Simulation summary

Compound & Case & Functional & Remark & ¹⁷O QCC (C_Q) [MHz] \\
\hline
a-InGaZnO$_{4}$ cooled at a rate of 270 × 10¹² K/s & O atom (bonded to 2 In and 2 Ga; to 2 In, 1 Ga and 1 Zn without the defect; 3.94 Å from the defect) at an O vacancy holding one H (charge -1; as H on metal; the missing O was bonded to 1 In, 1 Ga and 1 Zn; nearest metals Zn at 1.6 Å, In at 2.0 Å, Ga at 2.5 Å, Zn at 3.1 Å and Zn at 3.5 Å) & HSE06 on r2SCAN geometries & such values missed their lab check; a learned potential made the glass; it may ionize in a larger cell; metals trap two of the electrons, and in HSE06 such forms are almost never as stable as charge +1; includes a lasting rearrangement of the glass & 1.39 \\